The etch step (*Ge)2(*SiH)GeF + HF(g) + H2O(g) → (*Ge)2GeF2 + *SiH2 + H2O(g) (HF breaking the Ge-Si dimer bond, with H2O as the proton's relay) on Si0.5Ge0.5(100)-(2×1), with one H on each dimer atom (1.22 nm² cell) was studied in transition-state theory on rev-vdW-DF2//r²SCAN+rVV10 (remark: r2SCAN+rVV10 missed its lab check on barriers; one random arrangement of the alloy), where its lg(k/s⁻¹) at 25 °C, reactant already adsorbed equals -11.1, its lg(k/s⁻¹) at 250 °C, reactant already adsorbed equals -1.3 and its lg(k/s⁻¹) at 600 °C, reactant already adsorbed equals 3.9.
The etch step (*Si)(*SiH)SiF2 + HF(g) + H2O(g) → (*SiH)SiF3 + *SiH + H2O(g) (HF breaking the Si-Si back bond, with H2O as the proton's relay; once the site has reacted with 1 HF) on hydrogen-terminated silicon (110) with one Si-H bond per top-layer atom (1.25 nm² supercell) was studied in transition-state theory on RPBE//r²SCAN+rVV10 (remark: r2SCAN+rVV10 missed its lab check on barriers), where its log10 of the rate constant in s⁻¹ for passage from the adsorbed state through the TS at 25 °C equals -6.1, its log10 of the rate constant in s⁻¹ for passage from the adsorbed state through the TS at 250 °C equals 0.9 and its log10 of the rate constant in s⁻¹ for passage from the adsorbed state through the TS at 600 °C equals 4.5.
Within transition-state theory on rev-vdW-DF2//r²SCAN+rVV10, the reaction O-H* + Hf(MeCp)2Me(OMe) → O-Hf(MeCp)2Me* + MeOH (first ligand exchange) on α-cristobalite SiO2(101) with 4.9 Q3 silanols (single Si-OH) per nm² (surface cell area 1.63 nm²) (remark: r2SCAN+rVV10 missed its lab check on barriers) is found to have a common logarithm of the rate constant in s⁻¹ for the adsorbed reactant to cross the barrier at 100 °C of 7.9, a common logarithm of the rate constant in s⁻¹ for the adsorbed reactant to cross the barrier at 200 °C of 8.8, a common logarithm of the rate constant in s⁻¹ for the adsorbed reactant to cross the barrier at 300 °C of 9.3 and a common logarithm of the rate constant in s⁻¹ for the adsorbed reactant to cross the barrier at 400 °C of 9.7.